chalcopyrite copper thiogallate, (111) surface plane; r²SCAN (remark: may be polar); surface energy 0.74 J/m2